Simulation summary

With DFT-r2SCAN, we obtain for a free-standing 0.68 nm thick (11-20) film of Ru [P63/mmc] (5 atomic layers, with 5 N atoms/nm² adsorbed in an ordered layer on the top face) (remark: magnetic here, unlike the bulk, perhaps spuriously) a N height above the topmost atom of the film of 0.39 Å and a closest contact distance from adsorbed nitrogen to any ruthenium atom of 1.95 Å.